Calculated properties

α-aluminium oxide, Mg<sub>i</sub>, +2 charge state, excluding phonon scattering by free carriers, isotropic average
functional: HSE06 (partly with r²SCAN force constants) + T-matrix and Boltzmann transport
remark: the same calculation in r2SCAN missed its lab check on dopants that give free carriers; the defect's scattering is probably a little low
defect concentration for a 10% reduction in lattice thermal conductivity at room temperature: 4.6e+19 per cm³
defect concentration for a 50% reduction in lattice thermal conductivity at room temperature: 9.1e+20 per cm³

diamond (carbon), Mg<sub>C</sub>, spin-3/2 center with charge +1 and near-T<sub>d</sub> symmetry
functional: PBEsol on HSE06 geometries
remark: such values missed their lab check; not corrected for spin contamination; values under 150 MHz may be the supercell's
electron spin dipole-dipole part of the fine-structure parameter D: 0.00 MHz
magnitude of the transverse zero-field splitting from dipolar spin-spin coupling alone: 0.00 MHz

ZrSiO4 (space group I41/amd), interstitial B, in the lowest form on its migration path
functional: DFT (PBEsol)
remark: not checked against measurements
relaxation volume ΔV<sub>rel</sub> of the +3 charge state, Fermi energy at the valence band edge: 5.0 Å³
V<sub>rel</sub> (q = +3, E<sub>F</sub> = CBM): 17.4 Å³

the reaction SiH2Br* → SiHBr* + H* on Si-terminated C49-TiSi2(021) (axes a < c < b)
functional: r²SCAN+rVV10//rev-vdW-DF2
remark: the same calculation in rev-vdW-DF2 missed its lab check; the barrier may be too low, as DFT didn't follow the whole path
activation barrier relative to the adsorbed reactant: 0.60 eV

non-crystalline Ga<sub>2</sub>O<sub>3</sub>, O atom (bonded to 3 Ga; 3.61 Å from the defect) at interstitial H (charge -1; as a hydroxyl; nearest metals Ga at 2.4 Å, Ga at 2.5 Å, Ga at 2.5 Å, Ga at 2.6 Å and Ga at 2.9 Å)
functional: LAK on r²SCAN geometries
remark: such values missed their lab check; a learned potential made the glass; metals trap two of the electrons, and in HSE06 such forms are almost never as stable as charge +1
¹⁷O C_Q: 4.76 MHz

amorphous InGaZnO4 of low density (5.53 g/cm³), O atom (bonded to 2 Ga and 1 Zn at 1.83 to 1.93 Å), defect-free, quenched sample 1
functional: r2SCAN meta-GGA
remark: such values missed their lab check; a learned potential made the glass
¹⁷O C_Q: 5.57 MHz
asymmetry parameter η of the electric field gradient tensor: 0.69

reaction Ru(CF3C(O)CC(CF3)O)(hfac)(CO)2* → Ru(hfac)(CO)2* + CF3C(O)CC(CF3)O* on Ru(0001), hfac: hexafluoroacetylacetonate
functional: harmonic transition-state theory on rev-vdW-DF2
remark: this method missed its lab check on barriers; close to its periodic image, so may depend on the cell's size
log10 of the forward rate constant in s⁻¹ at 200 °C: 3.2
log10 of the forward rate constant in s⁻¹ at 300 °C: 4.9
log10 of the forward rate constant in s⁻¹ at 400 °C: 6.0
log10 of the reverse reaction rate per site in s⁻¹ at unit coverages and 300 °C: -1.4

cleavage of the Ge–H bond in the SiGe cluster model Ge(SiH<sub>3</sub>)(OH)<sub>2</sub>-H by aqueous F⁻, associative attack at 1 molar etchant, with 3 more water molecules included explicitly
functional: ωB97M-V/SMD//B3LYP-D4
remark: this method missed its lab check; no saddle was found, so a constrained structure stands in for it
E<sub>el</sub>(TS2, Ge–H cleavage) − E<sub>el</sub>(separated reactants): 72.2 kJ mol⁻¹

aminated monoclinic HfO2(001), with 3.8 bridging NH2 and 3.8 bridging OH per nm², surface Hf atom (bonded to 5 O and N, and to Br of the adsorbate; 1.2 Å below the adsorbate-free surface's top heavy atom) beside reacted HBr (split into Br (on Hf) and H (on O)), coverage 0.95 per nm²
functional: PBEsol ΔSCF on r²SCAN+rVV10 geometries
remark: its lab check passed, but had no case like this; the surface is metastable, as it has a lower form; other products may be lower; less sure for a transition metal in a compound
ΔE<sub>B</sub>(Hf 4f7/2) relative to the substrate line: -0.19 eV

(111) surface of iridium carrying 1.0 Cl per nm² on the terrace, etch step *IrCl2 + *Cl → IrCl3(g) (the Ir is an adatom, and takes Cl from the terrace), 1.02 nm² supercell
functional: rev-vdW-DF2//r²SCAN+rVV10
remark: not checked against measurements; other bonds change too; the initial surface has a lower form
ΔE<sub>r</sub> for forming the adsorbed products, before they desorb: 0.27 eV

amorphous mixed oxide of indium, gallium and zinc in the atomic proportions 2:1:2, In atom (bonded to 5 O; 3.29 Å from the defect) at interstitial H (charge +1; as a hydroxyl; nearest metals Ga at 2.3 Å, Zn at 2.4 Å, Ga at 2.5 Å, Ga at 2.9 Å and In at 3.3 Å)
functional: HSE06 on r²SCAN geometries
remark: such values missed their lab check, which had only other elements; a learned potential made the glass; includes a lasting rearrangement of the glass
¹¹⁵In NMR quadrupolar coupling parameter C_Q: 197 MHz

gaseous Hf(vinyl)Cl2, name: dichloro(vinyl)hafnium
functional: ωB97M-V//ωB97X-D3(BJ)
remark: not checked against measurements
adiabatic IP: 6.92 eV

α-titanium, vacancy-mediated zirconium diffusion on the titanium sublattice, path: the lowest for long-range travel
functional: RPBE
remark: a rival form or path lies close; the same calculation in PBEsol missed its lab check
migration volume (positive if pressure raises the barrier): -0.2 Å³
biaxial strain sensitivity of the activation energy for migration, (001) plane, tension positive: 22 meV/%
lowest (signed) strain coefficient of the migration energy among orientations, under uniaxial tension along [100]: -11 meV/%
max. dE_m/dε over orientations (uniaxial stress ∥ [100], tensile ε > 0): 34 meV/%

first TS of the aqueous InCl<sub>2</sub>(H<sub>2</sub>O)-SbH<sub>2</sub> + HCl reaction (In-Sb bond breaking, cluster model of InSb), 3 further explicit waters, etchant at 1 mol/L, its parts already together, a path on which the metal first binds the new group; at this point: In-Cl forms
functional: ωB97M-V/SMD//B3LYP-D4
Wiberg bond order between the central In and the leaving Sb: 1
IAO charge on the central In atom: 0.86 e
net atomic charge of the leaving Sb from IAO population analysis: 0.18 e
bond order (Wiberg) of the nascent In–Cl bond: 0.23

the gas-phase dissociation OsF2 → OsF + F
functional: CCSD(T)//ωB97X-D3(BJ)
remark: not checked against measurements; includes a large, rough spin-orbit shift
BDE(0 K): 5.17 eV

the aqueous cleavage of the Ge-Sn bond of Ge(OH)3-SnH3 (a cluster model of GeSn) by F⁻, 3 further explicit waters, etchant at 1 mol/L, associative path
functional: B3LYP-D4/C-PCM
remark: this method missed its lab check
free energy rise between the two structures that determine the ωB97M-V barrier (25 °C): 132.0 kJ mol⁻¹

amorphous mixed oxide of indium, gallium and zinc in the atomic proportions 10:1:1, In atom (bonded to 4 O at 2.01 to 2.06 Å), pristine structure from quench run 4
functional: r²SCAN with semicore states
remark: such values missed their lab check, which had only other elements; a learned potential made the glass; the sign means little, as η is near 1
¹¹⁵In NMR quadrupolar coupling parameter C_Q: 92 MHz

gas-phase dissociation Rh(MeCp)(CO)2⁻ → Rh(CO)2 + MeCp⁻
functional: ωB97M-V//ωB97X-D3(BJ)
remark: not checked against measurements
E<sub>diss</sub> at 0 K: 2.52 eV

cubic rocksalt (B1) Ga<sub>0.75</sub>Sc<sub>0.25</sub>N with 12.5% yttrium substitution on the cation sublattice, cell and ions relaxed to zero stress, single Ga<sub>30</sub>Sc<sub>12</sub>Y<sub>6</sub>N<sub>48</sub> SQS cell
functional: r²SCAN+rVV10
cell volume per cation: 21.46 Å³

the gas-phase dissociative electron attachment e⁻ + Ta(tBu)F4 → TaF4 + tBu⁻
functional: B2GP-PLYP-D3(BJ)//ωB97X-D3(BJ)
remark: not checked against measurements
thermochemical onset at 0 K: 2.89 eV

amorphous In-Ga-Zn oxide (In:Ga:Zn = 1:2:1), Ga atom (with a share of the trapped electrons; neighbours O at 1.86, 1.99, 2.03 and 2.07 Å; nearest metal Ga at 2.61 Å; 1.84 Å from the defect) at an O vacancy (charge 0; the missing O was bonded to 3 Ga; nearest metals Ga at 1.6 Å, Ga at 1.8 Å, Ga at 2.4 Å, Zn at 2.7 Å and Ga at 3.5 Å)
functional: LAK on r²SCAN geometries
remark: such values missed their lab check; a learned potential made the glass
C_Q(⁷¹Ga): 20.7 MHz
asymmetry parameter η of the electric field gradient tensor: 0.74

β-Si3N4(0001) with 6.0 OH and 6.0 NH per nm², inhibitor layer of butanal (bound by butanal + H* → C4H9O*), 1.50 nm² cell, 0.7 molecules per nm²
functional: r²SCAN+rVV10
remark: the slab has a lower form; this layer may not form
⟨d(C–O)⟩ for bonds to the surface: 1.43 angstrom
mean net Bader charge of the largest adsorbed fragment per molecule: 0.61 e
shift in the slab cell's dipole moment on inhibitor coverage, relative to the uninhibited surface (positive end towards vacuum counted as positive): 0.35 e Å

isolated Ge⁰–Bi⁰ atom pair, collision: head-on, energy: CM frame, electronic state: lowest found
functional: scalar-relativistic r²SCAN
remark: not checked against measurements; lacks spin-orbit coupling, which matters here
distance of closest approach at 1 eV: 1.929 angstrom
distance of closest approach at 3 eV: 1.844 angstrom
distance of closest approach at 10 eV: 1.669 angstrom
distance of closest approach at 30 eV: 1.447 angstrom
distance of closest approach at 100 eV: 1.176 angstrom

dissociation of adsorbed CH<sub>3</sub>CH<sub>2</sub>CH<sub>2</sub>CH<sub>3</sub> into adsorbed CH<sub>3</sub>CH<sub>2</sub>CH<sub>2</sub>CH<sub>2</sub> and H on the Al/Sc-terminated Al<sub>3</sub>Sc(111) surface
functional: RPBE//rev-vdW-DF2
E<sub>TS</sub> − E(gas-phase reactant): 1.76 eV